[r2SCAN+rVV10] a shorted capacitor of tetragonal (P4mm) BaTiO3 (001) between RuO2-ended SrRuO3(001) electrodes, 9 cation planes thick, ending in BaO, cubic perovskite SrRuO3 strained to fit the film, abrupt single-domain model, polarity named as it started (remark: the same calculation in HSE06 missed its lab check; the film is so thin that its interfaces distort its middle; the film lost most of its polarization as it relaxed): n-type Schottky barrier with polarisation pointing away from the interface = 0.72 eV, electron Schottky barrier height with polarization pointing toward the interface = 0.66 eV, EF − EV at the interface that the polarisation points away from = 1.46 eV, Schottky barrier for holes ΦBp (P toward the contact) = 1.52 eV
[HSE06 on r2SCAN geometries] amorphous In-Ga-Zn oxide (In:Ga:Zn = 1:1:2), In atom (bonded to 5 O; 3.11 Å from the defect) at an O vacancy (charge 0; the missing O was bonded to 2 Ga and 1 Zn; nearest metals Ga at 1.4 Å, Ga at 1.4 Å, Zn at 2.1 Å, In at 3.1 Å and Zn at 3.2 Å) (remark: such values missed their lab check, which had only other elements; a learned potential made the glass): C_Q (e²qQ/h) of ¹¹⁵In = -324 MHz
[LC-ωPBE-D3(BJ)/SMD//B3LYP-D4 with no outer waters] aqueous-phase conversion of [Bi(H2O)8]³⁺ to [Bi(C2H3N3)(OH)(H2O)4]²⁺ by uptake of C2H2N3⁻ and loss of 3 H2O, ligand, in any protonation state: 1,2,4-triazole (remark: the same calculation in ωB97M-V/SMD missed its lab check; the method's mean absolute error on like measurements is 8.8 log units): log K for binding at 25 °C = 18.8
[r2SCAN on r2SCAN+rVV10 geometries] amorphous Si3N4 with 4.3 NH2 and 4.3 NH per nm², N atom (in C6H18HfN3; bonded to 2 C and Hf; N-C 1.45 Å, N-Hf 2.07 Å) of the adsorbed product of the step N-H* + Hf(NMe2)4 → N-Hf(NMe2)3* + HNMe2, coverage 0.86 per nm² (remark: one small patch, and a learned potential made the glass; the surface is metastable, as it has a lower form; the product may have lower forms): initial-state Bader charge of N (no core hole) = -1.28 e, Bader charge on core-ionised N, counting the hole's positive charge = -1.19 e, adsorbate Bader electron gain in the core-hole state (overstates charge transfer) = 0.17
[rev-vdW-DF2] Ru(0001) (clean), band of the C-H stretch of CH3 bonded to N (the 4th highest in wavenumber of 5 such; 2 modes per cell) at the reacting site after the step Hf(NMe2)4 → Hf(NMe2)3* + NMe2*, A_cell = 1.0 nm² (remark: the product may have lower forms): average length of the bonds undergoing the stretching vibration = 1.118 Å
[hybrid DFT (HSE06)] 4H-silicon carbide in #186, Fe-for-Si substitution, 4H polytype, charge -1, spin 5/2, on the hexagonal site of Si, about C3v symmetry, nucleus: Fe with 4 C at 2.00 to 2.01 Å, part of the defect and with the most spin: atomic spin population (Voronoi partitioning) = 3.961 electrons, s-orbital spin population in the atom's PAW sphere = 0.023 electrons, site-projected net spin of p character (PAW sphere) = 0.137 electrons, integrated d spin density inside the atomic PAW sphere = 3.657 electrons
[rev-vdW-DF2] SiI3OCH(CH3)2 on (131)-oriented C54 TiSi2 with a mixed Si/Ti terminating layer (crystal axes chosen so that a < b < c) (remark: an adsorbate has partly split; some starts fell apart, so it may be short-lived): shortest O–Ti bond length between adsorbate and surface = 2.07 Å, shortest Si–Ti bond length between adsorbate and surface = 2.78 Å, shortest I–Si bond length between adsorbate and surface = 2.87 Å, shortest I–Ti bond length between adsorbate and surface = 2.71 Å, C-C bond length of the adsorbed species = 1.51 Å, adsorbate C–O bond length = 1.50 Å
[HISS] N-decorated O vacancy near the interface of amorphous SiO2 on amorphous InGaZnO4 (interface model 2), within non-crystalline InGaZnO4, 0.5 Å from interface no. 2 (remark: one site in one model; the defect moves or rebonds away from this site; a lower structure may be missing; not checked against measurements): detachment energy of nitrogen as a free atom when the Fermi level lies at the conduction band edge of amorphous InGaZnO4 = 6.10 eV
[scalar-relativistic ωB97M-V] an isolated pair of neutral Nb and Ag atoms, lowest electronic state found, relative to the separate atoms (remark: not checked against measurements): interaction energy at a separation of 0.7 Å = 945.9 eV, interaction energy at a separation of 0.8 Å = 555.9 eV, interaction energy at a separation of 0.9 Å = 331.1 eV, interaction energy at a separation of 1 Å = 203.0 eV, interaction energy at a separation of 1.1 Å = 127.8 eV, interaction energy at a separation of 1.2 Å = 81.90 eV
[scalar-relativistic MP2] two-atom system of uncharged Li and Nb in free space, lowest state found, classical two-body scattering using the repulsive portion of V(R), COM collision energy (remark: not checked against measurements): elastic momentum-transfer cross section Qm at 100 eV = 1.98 Å², elastic momentum-transfer cross section Qm at 300 eV = 1.02 Å², elastic momentum-transfer cross section Qm at 1000 eV = 0.438 Å², elastic momentum-transfer cross section Qm at 3000 eV = 0.163 Å²
[ωB97X-D3(BJ)] pre-reaction complex for the gas-phase abstraction reaction Al(CH3)3 + Cl → Al(CH2)(CH3)2 + HCl, spin multiplicity 2: scissile C–H bond distance = 1.09 Å, C–H Mayer BO (bond cleaved in the reaction) = 0.95, distance between the Cl and H atoms that become bonded in the reaction = 3.31 Å, MBO(Cl–H) for the bond formed during the reaction = 0.00
[rev-vdW-DF2] reaction SiF3CH3* → CH3* + SiF3* on Si-terminated PtSi(011) (axes b < a < c): C–Si distance in the transition state, breaking bond = 2.08 Å, transition-state imaginary-mode wavenumber with immobile slab atoms, sign dropped = 223 cm-1, net Bader charge of the adsorbate at the transition state = -0.18 e, ΔE_ZPE‡ for the forward reaction = -0.04 eV